formula; space group; system; method; remark; formation energy [eV]
Y₄PtGa₃; Cm, no. 8; neutral platinum antisite on the yttrium site (next to 5 Ga and 2 Pt), 32-atom cell, from the pure elements; DFT-PBEsol; doubtful: it relaxed to a cell whose proportions differ from the given one's by over 8%; 0.8
Mo₇Ag; P4/mmm, no. 123; neutral vacant molybdenum site (site 3 of 3), 32-atom cell, Mo-rich; DFT-r2SCAN; -; 3.0
ZrTi₂SnS₈; P3m1, no. 156; neutral vacant titanium site (site 2 of 2), 36-atom cell, from the pure elements; r2SCAN+D3(BJ); -; 5.4
CsRbHgF₆; P3m1, no. 156; neutral rubidium self-interstitial, 27-atom cell, from the pure elements; DFT-PBEsol; -; -3.4
InGaAl4P6; P3m1; neutral Al-on-In antisite, 48-atom cell, from the pure elements; r2SCAN+D4; -; -1.0
Ga3P2As; Pmn21; neutral Ga vacancy (next to 1 As and 3 P), 24-atom cell, from the pure elements; SevenNet-l3i5 (machine-learned potential); -; 3.0
Mg₃Pd₂Ag₃; P6̄2m, no. 189; neutral vacant silver site, 24-atom cell, from the pure elements; MS-B86bl; doubtful: it includes the strain energy of another functional's geometry; 1.0
Hf2Sn2S5Se3; Pm; neutral Se vacancy (site 1 of 3), 24-atom cell, from the pure elements; DFT-PBEsol; doubtful: it includes the strain energy of another functional's geometry; 1.2
HfZrCGe; P6̄m2, no. 187; neutral vacant germanium site (next to 6 Zr), 32-atom cell, from the pure elements; PET-MAD-S 1.6 (machine-learned potential); -; 1.5
Ta₃NbV₂C₃; Cm, no. 8; neutral vanadium self-interstitial, 27-atom cell, from the pure elements; DFT-HSE06; doubtful: it includes the strain energy of another functional's geometry; 3.9
Ti₃NbAl₂C₂; P3m1, no. 156; neutral vacant titanium site (site 2 of 3), 32-atom cell, from the pure elements; DFT-r2SCAN; -; 5.9
Mn6FeGaN2; Fm-3m; neutral Ga-on-Mn antisite, 40-atom cell, from the pure elements; DFT-r2SCAN; -; 1.5
IrCo₃Ni₄; C2/m, no. 12; neutral vacant nickel site (next to 5 Co, 1 Ir and 6 Ni), 32-atom cell, from the pure elements; MACE-MPA-0 (machine-learned potential); -; 1.6
Pt₂SSe₃; -; neutral vacant selenium site (site 2 of 6) in a sheet, 36-atom cell, from the pure elements; PET-OMat-S (machine-learned potential); -; 1.7
Zr2NbPt9; P4/mmm; neutral C interstitial, 24-atom cell, from the pure elements; r2SCAN+rVV10; -; 2.5
Sc₂InAl₃N₆; P3̄m1, no. 164; neutral nitrogen self-interstitial, 48-atom cell, from the pure elements; SCAN; doubtful: it includes the strain energy of another functional's geometry; 4.3
Ir₂CuZn₅; I4/mmm, no. 139; neutral iridium antisite on the copper site, 32-atom cell, from the pure elements; r2SCAN+SOC; doubtful; 0.1
NbMo₂Se₄Te₂; -; neutral vacant molybdenum site (next to 6 Se) in a sheet, 27-atom cell, from the pure elements; r2SCAN+SOC; doubtful: it includes the strain energy of another functional's geometry; 4.7
Ca₂NiSn₂; C2/m, no. 12; neutral nickel antisite on the tin site (9-fold site), 30-atom cell, from the pure elements; DFT-PBEsol; -; 1.8
brownmillerite-type Sr₂MnGaO₅; -; neutral vacant manganese site, 36-atom cell, from the pure elements; DFT-r2SCAN; -; 5.3
nickel disilicide; I4/mmm, no. 139; neutral vacant nickel site, under -0.75% of biaxial strain in the (001) plane, 24-atom cell, Ni-rich; DFT-r2SCAN; doubtful: it includes the strain energy of another functional's geometry; 2.5
LaRhPtAl₂; P4/nmm, no. 129; neutral vacant lanthanum site, 30-atom cell, from the pure elements; DFT-r2SCAN; -; 4.3
Y3IrRhPtZn3; P3; neutral Rh interstitial, 27-atom cell, from the pure elements; PET-MAD-S 1.6 (machine-learned potential); -; 1.7
Y₆SbTe₃S₂; C2/m, no. 12; neutral vacant tellurium site (site 1 of 2), 36-atom cell, from the pure elements; r2SCAN+SOC; doubtful: it includes the strain energy of another functional's geometry; 3.9
CdHgSeTe; P3m1, no. 156; neutral cadmium antisite on the mercury site (next to 4 Te), 48-atom cell, from the pure elements; vdW-DF2; doubtful: it includes the strain energy of another functional's geometry; -1.1
cesium arsenide; P6₃cm, no. 185; neutral vacant arsenic site, 24-atom cell, Cs-rich; vdW-DF; doubtful: it includes the strain energy of another functional's geometry; 1.6
LaZnAl; Imm2, no. 44; neutral vacant lanthanum site (site 1 of 2), 24-atom cell, from the pure elements; DFT-HSE06; doubtful: it includes the strain energy of another functional's geometry; 2.8
ZnSnSi₂O₇; C2/c, no. 15; neutral tin self-interstitial, 44-atom cell, from the pure elements; r2SCAN+D3(BJ)-ATM; doubtful: it includes the strain energy of another functional's geometry; 4.7
AgZn₂GaO₄; I4̄2m, no. 121; neutral vacant silver site, 32-atom cell, from the pure elements; SevenNet-0+D3(BJ) (machine-learned potential); -; 0.3
Ti₂Te₃; R3̄, no. 148; neutral vacant titanium site (8-fold site), 30-atom cell, Te-rich; MS0; doubtful: it includes the strain energy of another functional's geometry; -0.9
Zn₅Se₂Te₃; Imm2, no. 44; neutral tellurium antisite on the selenium site, 30-atom cell, from the pure elements; SevenNet-l3i5 (machine-learned potential); -; 0.5
Ir₈Co; I4/mmm, no. 139; neutral vacant iridium site (next to 2 Co and 10 Ir), 27-atom cell, Ir-rich; DFT-PBEsol; -; 2.5